At the PBEsol on HSE06 geometries level, the In-Ta pair (In_Hf–Ta_Hf) in monoclinic HfO2 (charge +1, spin 1/2, about C1 symmetry, nucleus: Hf with 7 O at 2.04 to 2.23 Å, 2.23 Å from the atom with the most spin) (remark: the isotropic part lacks core polarization) shows an isotropic hyperfine coupling constant of ¹⁷⁷Hf of -11.2 MHz and a dipolar ¹⁷⁷Hf hyperfine coupling constant T (A∥ = a_iso + 2T) of -0.38 MHz.
According to PBEsol on HSE06 geometries, Ga on Hf's site next to W on Hf's site in HfZrO4 (Pc) (polar orthorhombic phase, Hf and Zr in alternate (001) planes, charge 0, spin 1/2, about C1 symmetry, nucleus: Hf with 7 O at 2.02 to 2.27 Å, 3.77 Å from the atom with the most spin) (remark: hardly checked against measurements for such a metal; the isotropic part lacks core polarization) has an isotropic hyperfine coupling constant of ¹⁷⁷Hf of 4.08 MHz and a dipolar ¹⁷⁷Hf hyperfine coupling constant T (A∥ = a_iso + 2T) of 0.42 MHz.